{"formula": "cubic RuS2(100)/trigonal La2O2S(01-11) interface", "xc": "r2SCAN+rVV10", "W_sep [J m⁻²]": 0.77, "minimum distance across the interface d_min [Å]": 2.32, "interfacial dipole [eV]": 0.99}
{"formula": "Pu2C3-type Y2C3(110) contact on tetragonal PbTiO3(100)", "xc": "r2SCAN+rVV10 with HSE06 band edges", "remark": "this method failed a lab check: a barrier's change between two metals on one substrate", "electron barrier height [eV]": 0.20, "hole barrier height [eV]": 2.65}
{"formula": "largely disordered SrTa on amorphous Al2O3", "xc": "DFT (r2SCAN)", "remark": "a learned potential made the glass; this method failed its lab check", "EWF [eV]": 3.054}
{"formula": "AlSb(110) covered by Tm", "xc": "DFT (r2SCAN)", "interfacial energy per unit area (γ_int) [J m⁻²]": -1.42}
{"formula": "Fm-3m Ag(100) on Ima2 Ba2In2O5(100)", "xc": "r2SCAN+rVV10", "remark": "this method failed a lab check: work of separation", "W_sep [J m⁻²]": 0.98}
{"formula": "AlN(0001) covered by MoSi2", "xc": "DFT (r2SCAN)", "interfacial energy per unit area (γ_int) [J m⁻²]": 2.80}
{"formula": "IrTe2 on 6H-SiC(0001)", "xc": "DFT (r2SCAN)", "interfacial energy per unit area (γ_int) [J m⁻²]": 1.02}
{"formula": "V3In/a-ZrO2", "xc": "r2SCAN with HSE06 band edges", "remark": "a learned potential made the glass; doubtful", "hole barrier height [eV]": 3.908}
{"formula": "P42/mnm GeO2(100) on Pna21 LiB3O5(100)", "xc": "r2SCAN+rVV10", "W_sep [J m⁻²]": 1.15, "minimum distance across the interface d_min [Å]": 1.47, "interfacial dipole [eV]": 0.89}
{"formula": "crystalline Ti3ZrC4/a-HfSiO4", "xc": "r2SCAN with HSE06 band edges", "remark": "a learned potential made the glass; doubtful", "hole barrier height [eV]": 3.62}
{"formula": "Zr3Si2 on Ge(111)", "xc": "r2SCAN with HSE06 band edges", "electron barrier height [eV]": 0.79, "hole barrier height [eV]": -0.14}
{"formula": "tetragonal AlGaAs2(001) [zincblende (100)]/monoclinic Al2O3(100) interface", "xc": "r2SCAN+rVV10", "W_sep [J m⁻²]": 0.50, "minimum distance across the interface d_min [Å]": 2.13, "interfacial dipole [eV]": 0.88}
{"formula": "hexagonal MoS2(0001)/antiferroelectric PbZrO3(100) interface", "xc": "r2SCAN+rVV10", "W_sep [J m⁻²]": 0.30, "minimum distance across the interface d_min [Å]": 2.85, "interfacial dipole [eV]": -0.10}
{"formula": "Ga2AsSb(001) covered by Pd2Si", "xc": "r2SCAN with HSE06 band edges", "remark": "this method failed a lab check: a barrier's change between two contacts on one III–V crystal; this method failed a lab check: a barrier's change between two nitrides or other such compounds on Si or Ge", "electron barrier height [eV]": 0.16, "hole barrier height [eV]": 0.26}
{"formula": "P4/mmm MnPt(110) on F-43m InSb(110)", "xc": "r2SCAN+rVV10", "remark": "this method failed a lab check: work of separation", "W_sep [J m⁻²]": 1.84}
{"formula": "a-Ta0.6La0.4O1.8N0.2/Si interface", "xc": "r2SCAN with hybrid band edges", "remark": "a learned potential made the glass; this method failed its lab check", "conduction band offset of Ta0.6La0.4O1.8N0.2 with respect to Si [eV]": 1.221, "valence band offset of Si with respect to Ta0.6La0.4O1.8N0.2 [eV]": 2.673}
{"formula": "hexagonal MoP(10-11)/orthorhombic YGe(010) interface", "xc": "r2SCAN+rVV10", "W_sep [J m⁻²]": 3.24, "minimum distance across the interface d_min [Å]": 2.51, "work function of MoP minus that of YGe [eV]": 0.19}
{"formula": "P-6m2 TaN(10-10) on P63mc InN(11-20)", "xc": "r2SCAN+rVV10", "minimum distance across the interface d_min [Å]": 1.90, "interfacial dipole [eV]": 0.93}
{"formula": "hexagonal WC(10-10) contact on spinel ZnRh2O4(110)", "xc": "r2SCAN+rVV10 with HSE06 band edges", "remark": "this method failed a lab check: a barrier's change between two metals on one substrate", "electron barrier height [eV]": 1.47, "hole barrier height [eV]": 1.47}
{"formula": "c-BN(001) covered by ZrPd3", "xc": "r2SCAN with HSE06 band edges", "remark": "this method failed its lab check", "electron barrier height [eV]": 3.63, "hole barrier height [eV]": 2.15}
{"formula": "MoOs/a-Al2O3", "xc": "r2SCAN with HSE06 band edges", "remark": "a learned potential made the glass; doubtful", "hole barrier height [eV]": 4.179}
{"formula": "rhombohedral CdCN2(01-12)/cubic C(100) interface", "xc": "r2SCAN+rVV10 with HSE06 band edges", "valence band offset of CdCN2 with respect to C [eV]": -0.26, "conduction band offset of CdCN2 with respect to C [eV]": -1.96}
{"formula": "face-centered cubic Pt(110) contact on cubic AlAs(110)", "xc": "r2SCAN+rVV10 with HSE06 band edges", "remark": "this method failed a lab check: a barrier's change between two metals on one substrate", "electron barrier height [eV]": 0.81, "hole barrier height [eV]": 1.17, "experiment": "Pt on AlAs: Schottky barrier for electrons 1 eV (300 K, n-type)"}
{"formula": "interface of InxGa1−xN (x = 0.25) with InxGa1−xN (x = 0.125), pseudomorphic on Mg0.25Zn0.75O(0001)", "xc": "HSE06 with spin–orbit coupling", "remark": "this method failed a lab check: barrier for holes", "valence band offset of In0.25Ga0.75N with respect to In0.125Ga0.875N [eV]": 0.108}